1. AuPt2Te3(0001) slab (P-3m1, trigonal), 10.2 Å thin film: r²SCAN+SOC average DOS within approximately ±0.2 eV of the Fermi level 0.336 states/eV per atom